Computed values

crystal	case	functional	remark	result
gaseous Ca(O2CH)	name: (formato)calcium	ωB97M-V without VV10//ωB97X-D3(BJ)	-	μ 0.83 D
a free-standing (001) film of 3 cation layers cut from polar orthorhombic (Pca21) ZrO2	polar axis c, with 2 H2O taken up on each face and 1 × (H⁺ taken off on the positive face and H⁺ added on the negative face) per 27 Å² cell	r2SCAN on r2SCAN+rVV10 geometries	not checked against measurements; sensitive to the arrangement of H	E_vac(P+ face) − E_vac(P− face) 0.32 eV